formula; space group; system; measured; method; formation energy per atom [eV per atom]
CoFeSi; #62; -; -; PBEsol; -0.45
C₂Cl₄S; #5; -; -; r²SCAN+rVV10; -0.05
MgCoWCl7; P2/c; -; -; r²SCAN+U+rVV10; -1.36
BaCl₂·2H₂O; #15; -; BaCl2(H2O)2 (P21/c): formation enthalpy -1.6778 eV/atom (298 K); r²SCAN; -1.69
As₂Nd₂Pd; #194; -; -; r²SCAN; -1.52
AuPt₃RbSn₄; #8; -; -; r²SCAN; -0.41
As₂BaCsP₅; #11; -; -; r²SCAN+rVV10; -0.56
Pt₃Sb₄Th₃; #220; -; -; r²SCAN+rVV10; -1.27
BCoMn; #189; -; -; r²SCAN; -0.37
CoNiO₃; #166; -; -; r²SCAN; -1.01
Ge₂Sr; #164; -; -; r²SCAN; -0.58
F₆LiNa₂Nb; #14; -; -; r²SCAN; -3.02
I₄MnNa; #9; -; -; r²SCAN; -0.82
HfReB4; Cmmm; -; -; r²SCAN; -0.55
CsNa₃O₄Si; #2; -; -; r²SCAN; -2.21
B₄Ta₂Ti; #71; -; -; r²SCAN; -0.97
alpha-F₂Pb; #62; without spin polarization; F2Pb (orthorhombic, Pnma): formation enthalpy -2.34 eV/atom; r²SCAN+rVV10; -2.60
Cs2Sc2Sn3O10; C2/m; no spin; -; r²SCAN; -2.41
Li2IrF6; P-31m; -; -; r²SCAN; -2.39
FeIrMnO₄; #74; -; -; r²SCAN; -1.40
F₃NbO; #63; -; -; r²SCAN+rVV10; -3.29
CdIr₂Se₄; #227; without spin polarization; -; r²SCAN; -0.48
H₂MoO₄; #42; -; H2MoO4 (white, P-1): formation enthalpy -256.9 kcal/mol (298 K); r²SCAN; -1.58
F₁₂Li₂Mn₅; #12; -; -; PBE; -2.40
SrBeF4; I41/a; -; -; PBE; -3.61
pyrochlore Lu2V2O7; Fd-3m; -; -; HSE06; -3.12
O₃Rb; #140; -; -; r²SCAN; -0.66
K2S2O7; C2; -; K2S2O7 (monoclinic, C2/c): formation enthalpy -1984.5 kJ/mol, or -1.8698 eV/atom (298 K); r²SCAN+rVV10; -1.82
B₇F₃O₉; #5; -; -; PBE; -2.47
Al₂SiTm₅; #140; -; -; r²SCAN; -0.48
O₄OsRb₂; #139; -; -; r²SCAN+rVV10; -1.51
Cs₂Sn₄Sr; #12; -; -; r²SCAN; -0.46